DFT results

1. Sr5Ge2P6 (Pbam), (100) surface, ending in half a plane of Sr over P, from the bulk band edges: r2SCAN+rVV10 electron affinity 2.45 eV
2. IrSSn (P2_1/c), (100) surface, top layer S, then Ir, from the bulk band edges: DFT-HSE06 electron affinity 4.44 eV
3. Ca2LuO6Ru (P2_1/c), (010) surface, top layer O, then O and Ca, from the bulk band edges: DFT-r2SCAN electron affinity 4.62 eV
4. Ba2TeF2 (I4/mmm), (101) surface, ending in half a plane of Te over F, from the bulk band edges: DFT-HSE06 electron affinity 2.30 eV
5. C2H6K3O8P (P-1), (010) surface, top layer half a layer of K, then H, from the bulk band edges: DFT-HSE06 electron affinity -1.10 eV
6. AlInO8W2 (P-3m1), (0001) surface, top layer half a layer of In, then O, from the bulk band edges: r2SCAN+U electron affinity 2.37 eV
7. SmBO3 (P-1), (001) surface, ending in 2 O over Sm, from the bulk band edges: DFT-r2SCAN (remark: 4f levels left out) electron affinity 0.70 eV
8. LaP2 (Cc), (010) surface, ending in P over La, from the bulk band edges: DFT-HSE06 electron affinity 2.92 eV
9. LaP6Si2 (Cmc2_1), (110) surface, top layer P, then 2 P, from the bulk band edges: DFT-r2SCAN electron affinity 4.06 eV
10. 4H-SZn, (21-30) surface, top layer SZn, then Zn2S2, from the bulk band edges: DFT-HSE06 electron affinity 3.38 eV; vs expt.: SZn (phase not stated): electron affinity 3.9 eV (300 K)
11. Ba6Ni5O15 (R32), (01-12) surface, top layer O, then Ni, from the bulk band edges: r2SCAN+U electron affinity 3.24 eV
12. Bi2O12S3 (C2/c), (001) surface, top layer Bi, then O, from the bulk band edges: DFT-r2SCAN electron affinity 2.34 eV
13. C3H6KO7P (P2_12_12_1), (001) surface, top layer H, then half a layer of H, O (out of CO), H, C (out of CO), half a layer of H and CP, from the bulk band edges: r2SCAN+rVV10 electron affinity 0.74 eV
14. Sr2ZnF6 (Cmce), (112) surface, ending in F (out of SrF2) over F and Sr, from the bulk band edges: DFT-r2SCAN electron affinity 1.63 eV
15. O6PdSrTe (P312), (11-20) surface, top layer half a layer of O, then half a layer of O and O, from the bulk band edges: DFT-HSE06 electron affinity 4.94 eV
16. InO4Ta (Pnc2), (010) surface, top layer O, then O, from the bulk band edges: DFT-HSE06 electron affinity 4.86 eV
17. BrGa3Li4O12Si3 sodalite, (211) surface, top layer O, then O, half a layer of Li, Li (out of LiO) and GaSiO, from the bulk band edges: DFT-r2SCAN electron affinity 3.20 eV
18. C24H24Cl6Cu2N4O8 (P-1), (001) surface, top layer H (out of CuO2H3), then C, N, H (out of CH), CCl, half a layer of H and N, from the bulk band edges: DFT-HSE06 electron affinity 2.83 eV
19. CaBi2O4 (C2/c), (11-1) surface, ending in O over Bi, BiO, 2 O, O and Bi, from the bulk band edges: DFT-HSE06 electron affinity 2.38 eV
20. Ag2ZnSiS4 (Pc), (011) surface, ending in half a plane of Ag over Ag and S, from the bulk band edges: DFT-r2SCAN electron affinity 3.60 eV
21. O4WY (Cmmm), (131) surface, top layer O, then YWO2, from the bulk band edges: DFT-HSE06 electron affinity 3.06 eV
22. C7H6NNaO3S2 (P2_12_12_1), (012) surface, top layer O (out of NaHOS), then H, H, H, NaHS (out of NaHOS) and HO, from the bulk band edges: r2SCAN+rVV10 electron affinity 3.40 eV
23. GeIn2Te (I-42d), (110) surface, top layer In, then GeTe, from the bulk band edges: r2SCAN+rVV10 electron affinity 4.57 eV
24. BrLuMoO4 (P-1), (001) surface, top layer O, then Br and Mo, from the bulk band edges: DFT-HSE06 electron affinity 5.81 eV